First-principles data

cesium hexachloroantimonate(V) (CsSbCl$_6$) (#148), (0001) plane strained biaxially by +2.4% by PET-OMat-S (machine-learned potential) -> strain energy E$_s$ 0.697 meV per atom, direction-averaged in-plane stress σ$_{ip}$ (positive for tension) 0.142 GPa
LaMnSi$_3$ (#107) by PBEsol (remark: without LO-TO splitting) -> highest optical phonon frequency at Γ 408 cm⁻¹
Cu$_3$S$_3$SeV (#160) by AM05+U -> calculated band gap 1.28 eV
Ga$_2$Zn (#225) by mBEEF -> formation energy per atom 0.00 eV/atom